Q: What does rev-vdW-DF2 give for atomic Rh adsorbed on Rh(111) precovered with 7.9 CO per nm² (1.01 nm² cell)?
A: The shortest Rh(adsorbate)–Rh(surface) bond length is 2.60 Å.